First-principles data

crystal, case, functional, remark, "IS energy referenced to the separated reactants, neutral site and gas-phase H2O [eV]"
O vacancy in the near-interface region of SiO2 on polar-face 4H-SiC, "2.6 Å into the amorphous SiO2 from interface 2, the C face, (000-1), of 4H-SiC against SiO2, total charge 0, reaction: Si-Si + H2O → Si-OH + H-Si", RPBE, one path at one site in one model; the reactants have a lower arrangement; not checked against measurements, 0.62
O vacancy near the interface of orthorhombic HfO2(100) on amorphous SiO2, "5.0 Å into the amorphous SiO2 from interface 1, total charge 0, reaction: Si-Si + H2O → Si-OH + H-Si", HSE06, one path at one site in one model; may include a change elsewhere in the stack; the start differs between HSE06 and r2SCAN; not checked against measurements, -0.22